First-principles data

Compound & Functional & Remark & Activation energy from the adsorbed reactant [eV] \\
\hline
dissociation of SiClI2* into SiI2* and Cl* on the Si-terminated HfSi(210) surface (lattice parameters b < c < a) & r²SCAN+rVV10//rev-vdW-DF2 & the same calculation in rev-vdW-DF2 missed its lab check; only an estimate, as no saddle converged & 0.24 \\
CHCHCO* → CHCHC* + O* on Ir(100) & r²SCAN+rVV10//rev-vdW-DF2 & the same calculation in rev-vdW-DF2 missed its lab check & 0.92 \\